With DFT (r2SCAN), we obtain for the neutral Scᵢ defect in tetragonal Sc₅As₄Se (space group I4/m, tetragonal) (30-atom supercell) a DOS near EF (about ±0.4 eV) of 0.429 states/eV per atom.
Calculations on the Hf_Ti defect in cubic titanium trialuminide (1 out of 8) with optPBE-vdW yield a DOS near EF (about ±0.4 eV) of 0.551 states/eV per atom.
With hybrid DFT (HSE06), we obtain for P substituting for Te in La6IrTe2 (space group P31m) (1 in 6) a DOS near EF (about ±0.4 eV) of 0.804 states/eV per atom.
With HISS, we obtain for a neutral Ge vacancy in TaCuGe (space group Pnma) (24-atom cell) a DOS near EF (about ±0.4 eV) of 0.249 states/eV per atom.
Calculations on the P_Si defect (next to 2 Ge and 2 Si) in monoclinic Sn₅Ge₃Si₄ (space group Pm, monoclinic) (1 out of 8) with hybrid DFT (HSE06) yield a DOS near EF (about ±0.4 eV) of 0.130 states/eV per atom.
Calculations on CoCu3Al4 (space group P4/mmm) with DFT-PBEsol yield a DOS near EF (about ±0.4 eV) of 0.304 states/eV per atom, an electron spin polarization in an energy window around EF of -6.53 % and a maximum site-projected spin moment of 0.433 μ_B.
With DFT (LDA), we obtain for cubic VMnFeAl (space group F4̄3m, cubic) (remark: doubtful) a DOS near EF (about ±0.4 eV) of 0.757 states/eV per atom, an electron spin polarization in an energy window around EF of -63.55 % and a maximum site-projected spin moment of 0.913 μ_B.
With DFT-PBEsol, we obtain for orthorhombic Ti₃GaO (space group Cmcm, orthorhombic) a DOS near EF (about ±0.4 eV) of 0.661 states/eV per atom.
Calculations on Mo substituting for Ta in TaC (space group P63/mmc) (1 in 18) with DFT (r2SCAN) yield a DOS near EF (about ±0.4 eV) of 0.372 states/eV per atom.
Calculations on the neutral V_Si defect (site 3 of 3) in monoclinic TiRu₆Si₅ (space group C2/m, monoclinic) (36-atom supercell) with DFT (r2SCAN) yield a DOS near EF (about ±0.4 eV) of 0.209 states/eV per atom.
With mBEEF, we obtain for the neutral Sb_Rh defect (11-fold site) in hexagonal SrRh₆SbAs₃ (space group P6̄m2, hexagonal) (33-atom supercell) a DOS near EF (about ±0.4 eV) of 0.495 states/eV per atom.
With DFT (r2SCAN), we obtain for tetragonal Mg₂Pt₉Ga (space group P4/mmm, tetragonal) a DOS near EF (about ±0.4 eV) of 0.695 states/eV per atom.
Calculations on tetragonal Ta₂WO₆ (space group P4₂/mnm, tetragonal) with v2-sregTM yield a DOS near EF (about ±0.4 eV) of 0.312 states/eV per atom.
Calculations on Ba8Te2SeSI4 (space group Immm) with DFT-PBEsol yield a DOS near EF (about ±0.4 eV) of 0.380 states/eV per atom and an energy relative to the composition-weighted average of Ba₄TeSI₂ and Ba₄TeSeI₂ in their Cmmm forms of 0.470 meV atom⁻¹.
Calculations on orthorhombic Y₂Pt₃NiGe₄ (space group C222, orthorhombic) with TM (remark: doubtful: the cells may differ in a second way, such as a distortion that only some of them made, so their differences needn't come from the stated change) yield a DOS near EF (about ±0.4 eV) of 0.553 states/eV per atom.
Calculations on a neutral C vacancy (next to 6 V) in VNbCSn (space group P-3m1) (32-atom cell) with DFT-PBEsol yield a DOS near EF (about ±0.4 eV) of 0.594 states/eV per atom.
With rev-vdW-DF2, we obtain for monoclinic NbMo₃S₈ (space group Cm, monoclinic) a DOS near EF (about ±0.4 eV) of 0.302 states/eV per atom.
Calculations on the neutral Li_Au defect in cubic Li₂AuGe (space group F4̄3m, cubic) (32-atom supercell) with DFT-PBEsol yield a DOS near EF (about ±0.4 eV) of 0.252 states/eV per atom.
Calculations on monoclinic Pt₅Ni₃Ge₇Si (space group Pm, monoclinic) with BEEF-vdW yield a DOS near EF (about ±0.4 eV) of 0.319 states/eV per atom.
With DFT (LDA), we obtain for trigonal IrRu₃Cu₂ (space group P3̄m1, trigonal) a DOS near EF (about ±0.4 eV) of 0.927 states/eV per atom.
Calculations on the Sb_Te defect (next to 5 Pb and 1 Sn) in monoclinic Pb₃Sn₂HgTe₆ (space group Pm, monoclinic) (1 out of 12) with DFT-PBEsol yield a DOS near EF (about ±0.4 eV) of 0.356 states/eV per atom.
With r²SCAN+SOC, we obtain for the neutral V_As defect (site 4 of 4) in monoclinic Ga₆NAs₄Sb (space group Cm, monoclinic) (36-atom supercell) a DOS near EF (about ±0.4 eV) of 0.126 states/eV per atom.
With DFT-PBEsol, we obtain for the As_Te defect (site 2 of 2) in monoclinic Cu₂CdSnSTe₃ (space group Cm, monoclinic) (1 out of 12) a DOS near EF (about ±0.4 eV) of 0.280 states/eV per atom.
Calculations on monoclinic K₂HfTiS₄ (space group P2/m, monoclinic) with DFT (r2SCAN) yield a DOS near EF (about ±0.4 eV) of 0.558 states/eV per atom and an energy relative to the composition-weighted average of KHfS₂ and KTiS₂ in their R3̄m forms of -13.37 meV atom⁻¹.